DFT results

r²SCAN+rVV10//rev-vdW-DF2 predicts that NH$_{2}$(a) → NH(a) + H(a) on the Al-terminated (001) face of θ-CuAl$_{2}$ (remark: not checked against measurements) has an energy change of the surface reaction, each species adsorbed on its own of 0.00 eV. rev-vdW-DF2 predicts that C6* chain scission to 2 CCC* on Mo(110) (chain-C6: a chain of bare carbon atoms) (remark: not checked against measurements) has an energy change of the surface reaction, each species adsorbed on its own of -0.11 eV. r²SCAN+rVV10//rev-vdW-DF2 gives the elementary step Ru(acac)2* → Ru(CH$_{3}$C(O)CHC(CH$_{2}$)O)(acac)* + H* over Ru(10-11) (acac: acetylacetonate) (remark: this method puts whole depositions too far uphill) an energy change of the surface reaction, each species adsorbed on its own of -0.94 eV. optB88-vdW//r²SCAN+rVV10 gives the reaction Si-H* + MoOCl4 → Si-Cl* + MoHOCl3 on Si(100)-(2×1) with H-Si-Si-H surface dimers (one H per dimer atom) (slab cell with a surface area of 1.18 nm²) (remark: not checked against measurements) a ΔE$_{r}$ for forming the adsorbed products from the non-interacting reactants of -0.61 eV, an E(separated products) − E(separated reactants) of -0.20 eV and a by-product desorption energy of 0.41 eV. optB88-vdW//rev-vdW-DF2 predicts that the reaction Ni(dmap)2* → Ni(CH3N(CH2)CH2CH(CH3)O)(dmap)* + H* on Ni-terminated δ-Ni2Si(100) (axes b < a < c) (dmap: 1-dimethylamino-2-propoxide) (remark: this method puts whole depositions too far uphill) has an energy change of the surface reaction, each species adsorbed on its own of -0.28 eV. RPBE//rev-vdW-DF2 predicts that C–H bond scission in adsorbed ethylcyclopentadienyl to give cyclo[C(CHCH$_{3}$)CHCHCHCH]* + H* on Rh(111) (remark: not checked against measurements) has an energy change of the surface reaction, each species adsorbed on its own of -0.27 eV. rev-vdW-DF2//r²SCAN+rVV10 predicts that the reaction Ru(C6H6)(chd) → Ru(C6H6)* + chd (Ru(C6H6)(chd) = (benzene)(1,3-cyclohexadiene)ruthenium) at a full inhibitor layer of acetic acid (bound by AcOH + OH* → C2H3O2* + H2O; 3.4 per nm²) on amorphous SiO$_{2}$ with 4.1 OH/nm² (slab cell with a surface area of 1.45 nm²) (remark: not checked against measurements; one patch of a glass that a learned potential made; the separated products may be too high; the slab has a lower form) has an E(separated products) − E(separated reactants) of 2.74 eV. rev-vdW-DF2 predicts that F atom transfer from adsorbed SiHF to the Si-terminated TaSi$_{2}$(10-12) surface, leaving SiH* (remark: not checked against measurements; the surface itself rearranges) has an energy change of the surface reaction, each species adsorbed on its own of 0.04 eV. optB88-vdW//rev-vdW-DF2 predicts that cyclo[C(CH$_{2}$CH$_{3}$)(SiI)CHCHCHCH]* → cyclo[C(CH$_{2}$CH$_{3}$)(Si)CHCHCHCH]* + I* on the Si-terminated (111) surface of CoSi$_{2}$ (remark: not checked against measurements) has an energy change of the surface reaction, each species adsorbed on its own of -0.22 eV. rev-vdW-DF2 predicts that cyclo[CH(O)CH$_{2}$CH$_{2}$CHCHCH$_{2}$CH$_{2}$CH]* → cyclo[CCH(O)CH$_{2}$CH$_{2}$CHCHCH$_{2}$CH$_{2}$]* + H* on Ir(111) (remark: not checked against measurements) has an energy change of the surface reaction, each species adsorbed on its own of -0.53 eV. RPBE//rev-vdW-DF2 predicts that Ti(NH$_{2}$)I$_{4}$* → Ti(NH$_{2}$)I$_{3}$* + I* on N/Ti-terminated TiN(100) (remark: this method puts whole depositions too far uphill) has an energy change of the surface reaction, each species adsorbed on its own of -1.10 eV. r²SCAN+rVV10 predicts that the reaction HfCpCl3 → C5H4Cl3Hf* + H* (by C-H scission; HfCpCl3 = trichloro(cyclopentadienyl)hafnium) on bare (110) face of tungsten (slab cell with a surface area of 1.13 nm²) (remark: not checked against measurements) has a ΔE$_{r}$ for forming the adsorbed products from the non-interacting reactants of -4.07 eV.